Cd$_{2}$Mn$_{3}$O$_{8}$ [C2/m] by PBEsol+DMFT (remark: not the ground state) → largest paramagnetic-state d-shell local moment at long times 2.958 Bohr magnetons, max. d-shell μ$_{inst}$ 3.152 Bohr magnetons
MnRh$_{5}$In$_{4}$(110) surface [P4/mmm], 6.7 Å slab by HSE03 → electronic DOS in a window of about ±0.2 eV centered on the Fermi energy 0.355 states/eV per atom, spin polarization ratio near the Fermi energy -3.07 %, largest single-site spin moment (m$_{max}$) 4.335 Bohr magnetons
ZrTaSi(001) surface [I4/mmm], 21.9 Å slab by GAM → electronic DOS in a window of about ±0.2 eV centered on the Fermi energy 0.569 states/eV per atom
Ru3Ir2 [P-6m2] by AM05 → electronic DOS in a window of about ±0.4 eV centered on the Fermi energy 0.902 states/eV per atom
δ-WN by DFT (PBEsol) → electronic DOS in a window of about ±0.4 eV centered on the Fermi energy 0.505 states/eV per atom
SrNi2F6 [P-31m], Cu substituting for Ni, 1 in 6 by DFT (r2SCAN) → total spin magnetic moment of the cell 11 Bohr magnetons, largest single-site spin moment (m$_{max}$) 1.756 Bohr magnetons
NaTePO$_{5}$ [P-1], O-site F (site 5 of 5), 1/20 substitution by SevenNet-0 (machine-learned potential) → ΔE$_{sub}$ -0.56 eV
Hf$_{6}$PtAl$_{2}$ [P-62m], Al-site Cd, 1/6 substitution by r²SCAN-L (remark: doubtful: it includes the strain energy of another functional's geometry) → ΔE$_{sub}$ 1.42 eV
Nb9Mo7 [Pm-3m], Pb substituting for Mo (site 2 of 3), 1 in 14 by DFT (PBEsol) → electronic DOS in a window of about ±0.4 eV centered on the Fermi energy 0.717 states/eV per atom
Sr$_{6}$Te$_{3}$S$_{2}$Se [C2] by MACE-MPA-0 (machine-learned potential) → Hill shear modulus 23.58 GPa, polycrystalline Young's modulus (Hill) 58.12 GPa, highest Gamma-point phonon wavenumber of the calculated cell 185.8 cm-1, mixing enthalpy with respect to C2/m Sr$_{6}$S$_{5}$Se and C2/m Sr$_{6}$Te$_{5}$Se 32.23 meV per atom, Poisson's ratio (Hill) 0.233, longitudinal wave velocity of the polycrystalline aggregate 3.944 km/s
VSnS$_{4}$ [Imma], neutral Sn vacancy, cell size N$_{atoms}$ = 36 by hybrid DFT (HSE06) → total spin magnetic moment of the cell 2.715 Bohr magnetons, largest single-site spin moment (m$_{max}$) 1.091 Bohr magnetons
AgSbH$_{6}$ [Fm-3m] by HLE17 → electronic DOS in a window of about ±0.4 eV centered on the Fermi energy 0.125 states/eV per atom
LiAlPb$_{2}$O$_{6}$ [R3], neutral Pb vacancy (site 1 of 2), cell size N$_{atoms}$ = 40 by LAK → total spin magnetic moment of the cell 4 Bohr magnetons, largest single-site spin moment (m$_{max}$) 0.669 Bohr magnetons
cubic Laves phase NbCo$_{2}$ by DFT (r2SCAN) → optical constant n at 589 nm 2.751, optical constant n at 193 nm 1.077
LaPdGaAl$_{2}$(100) surface [Imm2], 8.6 Å slab by DFT (r2SCAN) → workfunction 3.86 eV
Cu$_{2}$CdSiS$_{2}$Te$_{2}$ [C2], Te-site Bi, 1/8 substitution by PET-OMat-S (machine-learned potential) → ΔE$_{sub}$ 1.29 eV
Bi$_{2}$O$_{2}$S(100) surface [Pnnm], 5.7 Å slab by r²SCAN+rVV10 → calculated band gap 1.43 eV
SiC [R3m], 2D sheet, layer count 1 by rVV10 → IP 5.05 eV [lab value: SiC (cubic, F-43m): ionisation energy 7 eV (photoemission threshold)]
Sc$_{4}$Ir$_{3}$Ag [R-3m] by DFT-LDA → electronic DOS in a window of about ±0.2 eV centered on the Fermi energy 0.494 states/eV per atom
HfTaSe$_{2}$Te$_{2}$ [C2/m] by optB88-vdW → electronic DOS in a window of about ±0.4 eV centered on the Fermi energy 0.470 states/eV per atom
Y$_{3}$Ta$_{6}$ON$_{11}$ [Cm], middle dopant pair by DFT (r2SCAN) → electronic DOS in a window of about ±0.4 eV centered on the Fermi energy 0.186 states/eV per atom
CdZn$_{4}$Se$_{2}$Te$_{3}$ [Cm] by optB88-vdW (remark: doubtful: it includes the strain energy of another functional's geometry) → enthalpy of formation -0.54 eV/atom
Zr$_{2}$Ru$_{3}$In [P4/mmm], Ru-site Au (next to 6 Ru and 8 Zr), 1/12 substitution by optB88-vdW → electronic DOS in a window of about ±0.4 eV centered on the Fermi energy 0.369 states/eV per atom
TaWMo$_{3}$(010) surface [Cm], 6.7 Å slab by EAM (force field) → E$_{surf}$ 2.26 J/m2
Mn [I-43m], substitutional Ag (site 4 of 4), 1/29 substitution by r²SCAN+rVV10 (remark: doubtful: it includes the strain energy of another functional's geometry) → ΔE$_{sub}$ 1.75 eV
Mg$_{4}$Ag$_{5}$Bi(110) surface [P4/mmm], 7.1 Å slab by DFT-LDA (remark: doubtful: it includes the strain energy of another functional's geometry) → E$_{surf}$ 1.00 J/m2
AlIn [Pmma] by hybrid DFT (HSE06) (remark: doubtful: it includes the strain energy of another functional's geometry) → ΔE$_{mix}$ vs. P63/mmc Al and P63/mmc In 164.9 meV per atom
TaCuZn$_{2}$ [P4mm], Zn-site Hg (next to 4 Ta and 8 Zn), 1/16 substitution by hybrid DFT (HSE06) → electronic DOS in a window of about ±0.4 eV centered on the Fermi energy 0.322 states/eV per atom
Ti$_{5}$Mo$_{3}$(110) surface [P4/mmm], 4.5 Å slab by DFT (PBEsol) → workfunction 4.59 eV
TiSi$_{2}$ [P3$_{2}$12], Ti-site Nb, 1/9 substitution by hybrid DFT (HSE06) → electronic DOS in a window of about ±0.4 eV centered on the Fermi energy 0.296 states/eV per atom
HgGaTeI [P3m1], 2D sheet, layer count 1 by HSE06+D3 → calculated E$_{g}$ (direct) 2.482 eV, hole eff. mass (directional harmonic avg.) 2.925 m0
Nb$_{4}$B$_{2}$SnAs(11-20) surface [P-6m2], 8.3 Å slab by r²SCAN+SOC → workfunction 3.92 eV